| crystal | system | method | remark | transition level above valence band of amorphous In3GaZn2O8 (+5/+4) [eV] |
|---|---|---|---|---|
| C on O's site with added H near the interface of amorphous Al2O3 on amorphous In3GaZn2O8 | 2.3 Å into the amorphous In3GaZn2O8 from interface 1 | HSE06 | one site in one model; one charge is only metastable; the passivant doesn't stay bonded at the defect; includes a wider rearrangement of the stack; an unsure charge correction; its depth differs with its charge; this method missed its lab check | 4.40 |